Sc3Y2N5 in C2/m, No. 12 / PET-OMat-S (machine-learned potential) / frequency of the lowest Γ-point optical mode (negative values denote imaginary frequencies): 122.2 cm⁻¹
barium fluoride in Fm-3m, No. 225, at the lattice parameters of SrF2 / PBE / frequency of the lowest Γ-point optical mode (negative values denote imaginary frequencies): 273.2 cm⁻¹ / relative permittivity εr (electronic contribution, averaged over directions): 2.543 / directionally averaged long-wavelength refractive index: 1.595 / signed birefringence (nε − nω): 0.000; vs lab value: unstrained BaF2 (fluorite, Fm-3m): electronic permittivity = 2.15 (298 K); unstrained BaF2 (phase not stated): refractive index = 1.4741 (cubic)